1. monoclinic Cs2NiTe2 in #12: HSE06 calculated smallest direct gap 2.193 eV
2. C26H10F4S4 in P21/c, at 1.5 GPa: HSE06+D3(BJ) calculated smallest direct gap 2.778 eV